{"compound": "reactant adduct in the vapor-phase ligand-exchange step WO₂(CH₃)Cl + Al(CH₃)₃ → WO₂(CH₃)₂ + Al(CH₃)₂Cl", "system": "calculated as a singlet", "method": "ωB97X-D3(BJ)", "d(Al–Cl) for the bond formed by the reaction [angstrom]": 4.09, "MBO(Al–Cl) for the bond formed during the reaction": 0.00}
{"compound": "the gas-phase protolysis AlCl2F + HF → AlClF2 + HCl", "method": "ωB97X-D3(BJ)", "Al–Cl bond distance (reacting bond, first reactant) [angstrom]": 2.06, "Mayer bond order of the first reactant's reacting aluminum–chlorine bond": 1.27, "Hirshfeld atomic charge on aluminum in reactant 1 [e]": 0.64, "separation between the H and F atoms of the second reactant's reacting bond [angstrom]": 0.93, "Mayer bond order of the reacting H-F bond in the second reactant": 0.97}
{"compound": "the reactant complex of the gas-phase ligand exchange Sn(CH3)3Cl + Al(CH3)3 → Sn(CH3)4 + Al(CH3)2Cl", "system": "singlet", "method": "ωB97X-D3(BJ)", "d(Al–Cl) for the bond formed by the reaction [angstrom]": 2.49, "MBO(Al–Cl) for the bond formed during the reaction": 0.36}
{"compound": "post-reaction complex for the gas-phase ligand metathesis SiHCl(CH₃)₂ + Al(CH₃)₃ → SiH(CH₃)₃ + Al(CH₃)₂Cl", "system": "calculated as a singlet", "method": "ωB97X-D3(BJ)", "d(Al–Cl) for the bond formed by the reaction [angstrom]": 2.14, "MBO(Al–Cl) for the bond formed during the reaction": 1.02}
{"compound": "the reactant complex of the gas-phase ligand exchange SiH2ClCH3 + Al(CH3)3 → SiH2(CH3)2 + Al(CH3)2Cl", "system": "singlet", "method": "ωB97X-D3(BJ)", "d(Al–Cl) for the bond formed by the reaction [angstrom]": 2.61, "MBO(Al–Cl) for the bond formed during the reaction": 0.26}